compound  system  functional  remark  result
gaseous CrH2  name: chromium dihydride  ωB97M-V//ωB97X-D3(BJ)  spin-contaminated  change in the cation's energy on relaxing from the neutral's geometry (the cation is rearranged) -2.43 eV
gaseous Hf(OiPr)2  name: diisopropoxohafnium  ωB97M-V//ωB97X-D3(BJ)  -  change in the cation's energy on relaxing from the neutral's geometry -0.42 eV
gaseous GaMe  name: methylgallium  ωB97M-V//ωB97X-D3(BJ)  -  change in the cation's energy on relaxing from the neutral's geometry -0.13 eV
gaseous SO2Cl2  name: sulfuryl chloride  ωB97M-V//ωB97X-D3(BJ)  -  change in the cation's energy on relaxing from the neutral's geometry -0.45 eV; change in the anion's energy on relaxing from the neutral's geometry -1.84 eV
gaseous TaS2  name: tantalum disulfide  ωB97M-V//ωB97X-D3(BJ)  -  change in the cation's energy on relaxing from the neutral's geometry -0.06 eV
gaseous W(O)H2  name: dihydridooxotungsten  ωB97M-V//ωB97X-D3(BJ)  -  change in the cation's energy on relaxing from the neutral's geometry -1.31 eV
gaseous Hf(NEt2)3  name: tris(diethylamido)hafnium  ωB97M-V//ωB97X-D3(BJ)  -  change in the cation's energy on relaxing from the neutral's geometry (the cation is rearranged) -0.63 eV
gaseous ZrF  name: zirconium monofluoride  ωB97M-V//ωB97X-D3(BJ)  a ground state's spin is unsure  change in the cation's energy on relaxing from the neutral's geometry 0.02 eV; change in the anion's energy on relaxing from the neutral's geometry -0.06 eV